Calculated properties

According to RPBE, the orthorhombic B4Rh5Sr2(010) surface [No. 69] has an adsorption energy of atomic hydrogen at the GGA-RPBE level of -0.88 eV, an adsorption energy of atomic sulfur at the GGA-RPBE level of -2.51 eV and a ΔE_H* − ΔE_S* (RPBE) of 1.63 eV. At the r2SCAN level, the (10-12) surface of Zr3SnN2 [P63/mmc] shows a surface energy σ of 1.58 J/m^2. At the r2SCAN level, triclinic O5Se2Sr [No. 2] shows a G-modulus of 19 GPa and a modulus of elasticity in tension of 49 GPa. At the r²SCAN, against HSE06's band edges level, the Cd_i defect in rhombohedral La3O6Sc [No. 148] shows a donor energy level below the bottom of the conduction band of 1.72 eV, an acceptor level position above Ev of 4.22 eV and a deepest defect energy level (above the VBM or below the CBM, whichever is closer) of 1.72 eV. According to optB88-vdW, rhombohedral Bi2MnTe4 [No. 166] has a formation enthalpy of -0.18 eV per atom. At the r²SCAN+rVV10 level, Rb2PdS8 [I41/acd] shows a V/N of 26.6 A^3/atom. At the r2SCAN level, the tetragonal Al2CoMn(110) surface [No. 123] (remark: on (110), next to Al and Mn) shows a r2SCAN activation energy for N2 dissociation from the gas phase of 0.90 eV, a dissociation barrier of adsorbed N2 (r2SCAN) of 1.13 eV and an ETS(N2 dissociation, r²SCAN) of 0.896 eV. At the r2SCAN level, tetragonal Cu2Sn [No. 129] shows an incompressibility of 105 GPa. At the r2SCAN level, the hexagonal Ca2PPt8(10-12) surface [No. 187] shows a surface energy σ of 1.39 J/m^2. At the r²SCAN+rVV10 level, tetragonal F7IXe [No. 87] shows a V/N of 16.5 A^3/atom. According to HSE06, monoclinic Be7CaCd24O32 [No. 8] has a V/N of 13.6 A^3/atom. According to r2SCAN, the (210) surface of WCoSi [Pnma] has an E_vac − EF of 4.85 eV.